Computed values

We ran ωB97X-D3(BJ) on the product complex of the gas-phase reaction Mo(N(CH3)2)4 + Si(NH2)4 → Mo(NHSi(NH2)3)(N(CH3)2)3 + HN(CH3)2 (singlet; second reactant: a molecular model of an amino group; surface modeled: silicon nitride) and found that its ΔS(298 K, 1 bar) relative to separated reactants is -172.5 J/(mol K), its Mo–N bond length (additional bond between the reactants) is 2.34 angstrom, its Mo–N Mayer BO (additional inter-reactant bond) is 0.38 and its net Hirshfeld charge on the first reactant moiety is 0.04 e.
When an O atom (bonded to 3 Ga; 2.70 Å from the defect) at an O vacancy holding two H (charge 0; as two H on metals; the missing O was bonded to 3 Ga; nearest metals Ga at 1.9 Å, Ga at 2.0 Å, Ga at 2.1 Å, Ga at 3.7 Å and Ga at 3.9 Å) in amorphous In-Ga oxide (In:Ga = 1:5) is calculated with HSE06 on r2SCAN geometries (remark: such values missed their lab check; a learned potential made the glass), the ¹⁷O C_Q is 6.16 MHz.
When an ordered monolayer of the amine C10H6F17N (R-NH2 → RNH2*, R = 1H,1H,2H,2H-perfluorodecyl) on bare Ta(110) surface (3.26 molecules per nm², 1 per cell) is calculated with rev-vdW-DF2 (remark: this kind of calculation missed its lab check), the height of the monolayer's topmost atom above that of the uncoated surface, excluding hydrogen atoms is 14.4 angstrom.
We ran r2SCAN+rVV10 on a surface O atom (bonded to Si, and to V of the adsorbate; 0.1 Å above the adsorbate-free surface's top heavy atom) beside the adsorbed product of the step O-VOCl2* + H2O → O-VCl2(OH)2* (earlier: VOCl3 binds at O-H and loses Cl as HCl) on α-cristobalite SiO2(101) surface with 4.9 single silanol groups per nm² (coverage 0.61 per nm²) (remark: the product may have lower forms) and found that its bond distance R(O–Si) is 1.63 angstrom and its O–V(ads) bond length is 1.75 angstrom.
We ran HSE06 ΔSCF on r2SCAN geometries on the nearest metal to an H on metal at an O vacancy holding one H (charge +1) in amorphous In-Ga oxide (In:Ga = 1:2) (remark: not checked against measurements; a learned potential made the glass; some sites aren't minima in HSE06; some sites include a lasting rearrangement of the glass) and found that its 1σ spread of the Ga 2p core-level binding-energy shift over 21 sites where that atom is Ga is 0.26 eV.
We ran PBEsol on niobium cluster (n = 4) on a bare GaAs(110) substrate (lowest form found, unreacted with the surface) (remark: the same calculation in r2SCAN+rVV10 missed its lab check; a much lower form counts as reacted only by a slightly stretched bond; a larger cell may hold a lower, longer shape; rests on an intact structure that is metastable against reacting with the surface; the program warned about an electronic state; the flat form isn't level) and found that its E_b = (E_slab + n E_atom − E_cluster/slab)/n is 6.22 eV.
When an O atom (neighbours Zn at 1.92 Å (which has 4 O), Zn at 1.94 Å (3 O), Zn at 2.05 Å (4 O), In at 2.14 Å (6 O); 2.52 Å from the defect) at an O vacancy (charge 0; the missing O was bonded to 2 In and 2 Zn; nearest metals Zn at 1.7 Å, In at 1.8 Å, In at 2.1 Å, Zn at 2.9 Å and Zn at 3.5 Å) in amorphous oxide of In and Zn in the atomic ratio 1:2 is calculated with r2SCAN with half a core hole (remark: such values missed their lab check; a learned potential made the glass; it may ionize in a larger cell), the ΔE_onset (O K-edge XAS, relative to the same atom without the defect) is -0.31 eV and the change in oxygen K-edge X-ray absorption centroid energy from that of the same atom without the defect is -0.30 eV.
We ran r2SCAN on a Zn atom (with a share of the trapped electrons; neighbours O at 1.87, 1.94 and 2.05 Å; nearest metal In at 2.71 Å; 2.23 Å from the defect) at an O vacancy (charge 0; the missing O was bonded to 1 In and 3 Zn; nearest metals In at 1.5 Å, Zn at 1.9 Å, Zn at 2.2 Å, Zn at 2.9 Å and Zn at 3.3 Å) in amorphous oxide of In and Zn in the atomic ratio 1:1 (remark: not checked against measurements; a learned potential made the glass; with the core hole its sign may differ) and found that its Zn 1s binding energy shift in the initial-state approximation, relative to the Zn mean in the pristine film is 0.66 eV and its ΔE_B(Zn 1s, initial state) with respect to the same site in the defect-free cell is 0.61 eV.